DFT results

trigonal WMo$_{2}$Se$_{2}$S$_{4}$ in P3m1 by r2SCAN+rVV10 -> mean Bader atomic volume of tungsten 13.8 Å³, mean Bader atomic volume of molybdenum 12.6 Å³, mean Bader atomic volume of selenium 24.2 Å³, mean Bader atomic volume of sulfur 22.0 Å³
monoclinic Ca$_{2}$P$_{2}$S$_{6}$ in P2$_{1}$/c by r²SCAN -> mean Bader atomic volume of calcium 13.9 Å³, mean Bader atomic volume of phosphorus 10.6 Å³, mean Bader atomic volume of sulfur 28.8 Å³
orthorhombic CuTiTaS$_{4}$ in Imma by r²SCAN -> mean Bader atomic volume of copper 13.2 Å³, mean Bader atomic volume of titanium 9.5 Å³, mean Bader atomic volume of tantalum 12.6 Å³, mean Bader atomic volume of sulfur 22.6 Å³
L12 NbRh$_{3}$ by r²SCAN -> mean Bader atomic volume of niobium 11.9 Å³, mean Bader atomic volume of rhodium 15.3 Å³
wurtzite MgO by r²SCAN -> mean Bader atomic volume of magnesium 5.0 Å³, mean Bader atomic volume of oxygen 18.5 Å³
tetragonal Am₂ZrTiO₆ in I4/m by r2SCAN+U -> mean Bader atomic volume of americium 19.1 Å³, mean Bader atomic volume of zirconium 9.8 Å³, mean Bader atomic volume of titanium 7.0 Å³, mean Bader atomic volume of oxygen 12.3 Å³
triclinic CaTi$_{2}$S$_{4}$ in P$\bar{1}$ by r²SCAN -> mean Bader atomic volume of calcium 13.1 Å³, mean Bader atomic volume of titanium 9.6 Å³, mean Bader atomic volume of sulfur 27.4 Å³
rhombohedral CaHf$_{3}$TiSe$_{8}$ in R$\bar{3}$m by r2SCAN+rVV10 -> mean Bader atomic volume of calcium 13.5 Å³, mean Bader atomic volume of hafnium 13.2 Å³, mean Bader atomic volume of titanium 10.8 Å³, mean Bader atomic volume of selenium 33.0 Å³
monoclinic Sr$_{8}$PdPtAu$_{2}$ in P2/m by r²SCAN -> mean Bader atomic volume of strontium 29.9 Å³, mean Bader atomic volume of palladium 58.1 Å³, mean Bader atomic volume of platinum 58.0 Å³, mean Bader atomic volume of gold 62.4 Å³
C13H18N2O4 in P-1 by r2SCAN+rVV10 -> mean Bader atomic volume of carbon 7.6 Å³, mean Bader atomic volume of hydrogen 6.2 Å³, mean Bader atomic volume of oxygen 16.2 Å³, mean Bader atomic volume of nitrogen 15.2 Å³
tetragonal BaPt$_{2}$GaGe in P4/nmm by r²SCAN -> mean Bader atomic volume of barium 23.8 Å³, mean Bader atomic volume of platinum 24.7 Å³, mean Bader atomic volume of gallium 15.3 Å³, mean Bader atomic volume of germanium 16.8 Å³
Mg6RhCu2 in P-3m1 by r²SCAN -> mean Bader atomic volume of magnesium 7.9 Å³, mean Bader atomic volume of rhodium 33.1 Å³, mean Bader atomic volume of copper 36.5 Å³
LiZnN in F-43m by r²SCAN -> mean Bader atomic volume of lithium 2.7 Å³, mean Bader atomic volume of zinc 11.6 Å³, mean Bader atomic volume of nitrogen 14.5 Å³
tetragonal CaNi$_{2}$P$_{2}$ in P4/nmm by r²SCAN -> mean Bader atomic volume of calcium 12.0 Å³, mean Bader atomic volume of nickel 12.4 Å³, mean Bader atomic volume of phosphorus 17.4 Å³
Nb6V3Ni3C2 in Imm2 by r²SCAN -> mean Bader atomic volume of niobium 14.7 Å³, mean Bader atomic volume of vanadium 12.2 Å³, mean Bader atomic volume of nickel 14.8 Å³, mean Bader atomic volume of carbon 11.1 Å³
orthorhombic Sr$_{2}$Au$_{3}$Ge$_{5}$ in Ibam by r²SCAN -> mean Bader atomic volume of strontium 19.0 Å³, mean Bader atomic volume of gold 25.7 Å³, mean Bader atomic volume of germanium 20.2 Å³
monoclinic LiScOS in P2$_{1}$/c by r²SCAN -> mean Bader atomic volume of lithium 3.6 Å³, mean Bader atomic volume of scandium 9.2 Å³, mean Bader atomic volume of oxygen 15.5 Å³, mean Bader atomic volume of sulfur 31.1 Å³
trigonal KScMo$_{2}$O$_{8}$ in P$\bar{3}$m1 by r²SCAN -> mean Bader atomic volume of potassium 19.7 Å³, mean Bader atomic volume of scandium 8.4 Å³, mean Bader atomic volume of molybdenum 11.4 Å³, mean Bader atomic volume of oxygen 18.7 Å³
Hf3Pd4Zn4 in Immm by r²SCAN -> mean Bader atomic volume of hafnium 14.5 Å³, mean Bader atomic volume of palladium 19.4 Å³, mean Bader atomic volume of zinc 14.2 Å³
PbAlF5 in I4/m by r²SCAN -> mean Bader atomic volume of lead 20.6 Å³, mean Bader atomic volume of aluminum 3.0 Å³, mean Bader atomic volume of fluorine 13.6 Å³
tetragonal Ba$_{2}$HfO$_{4}$ in I4/mmm by r²SCAN -> mean Bader atomic volume of barium 24.0 Å³, mean Bader atomic volume of hafnium 9.7 Å³, mean Bader atomic volume of oxygen 14.8 Å³
K5BiO5 in C2 by r²SCAN -> mean Bader atomic volume of potassium 20.6 Å³, mean Bader atomic volume of bismuth 15.7 Å³, mean Bader atomic volume of oxygen 18.3 Å³
Ni15Zn4Al in P4/mmm by r²SCAN -> mean Bader atomic volume of nickel 11.6 Å³, mean Bader atomic volume of zinc 10.4 Å³, mean Bader atomic volume of aluminum 4.9 Å³
rhombohedral Y$_{3}$Rh$_{8}$Zn in R3m by r²SCAN -> mean Bader atomic volume of yttrium 14.3 Å³, mean Bader atomic volume of rhodium 18.3 Å³, mean Bader atomic volume of zinc 14.8 Å³
tetragonal LaPS$_{4}$ in I4$_{1}$/acd by r2SCAN+rVV10 -> mean Bader atomic volume of lanthanum 21.0 Å³, mean Bader atomic volume of phosphorus 10.0 Å³, mean Bader atomic volume of sulfur 29.1 Å³
triclinic Ba(AsF$_{6}$)$_{2}$ in P1 by r2SCAN+rVV10 -> mean Bader atomic volume of barium 23.0 Å³, mean Bader atomic volume of arsenic 5.1 Å³, mean Bader atomic volume of fluorine 14.1 Å³
triclinic CeHf$_{7}$O$_{16}$ in P1 by r²SCAN -> mean Bader atomic volume of cerium 14.5 Å³, mean Bader atomic volume of hafnium 9.9 Å³, mean Bader atomic volume of oxygen 12.0 Å³
orthorhombic KBaAsO$_{4}$ in Pnma by r²SCAN -> mean Bader atomic volume of potassium 19.5 Å³, mean Bader atomic volume of barium 23.6 Å³, mean Bader atomic volume of arsenic 7.7 Å³, mean Bader atomic volume of oxygen 16.8 Å³
monoclinic Sc$_{4}$Mo$_{2}$Ge$_{3}$C$_{3}$ in C2/c by r²SCAN -> mean Bader atomic volume of scandium 10.2 Å³, mean Bader atomic volume of molybdenum 14.4 Å³, mean Bader atomic volume of germanium 23.1 Å³, mean Bader atomic volume of carbon 13.5 Å³
monoclinic CuOF$_{2}$ in C2/m by r2SCAN+rVV10 -> mean Bader atomic volume of copper 9.7 Å³, mean Bader atomic volume of oxygen 14.1 Å³, mean Bader atomic volume of fluorine 13.0 Å³
tetragonal Ca$_{8}$Bi$_{5}$As in I$\bar{4}$ by r2SCAN+rVV10 -> mean Bader atomic volume of calcium 15.6 Å³, mean Bader atomic volume of bismuth 51.5 Å³, mean Bader atomic volume of arsenic 43.7 Å³
monoclinic SrPt$_{2}$Al$_{3}$ in C2/m by r²SCAN -> mean Bader atomic volume of strontium 17.6 Å³, mean Bader atomic volume of platinum 35.2 Å³, mean Bader atomic volume of aluminum 8.8 Å³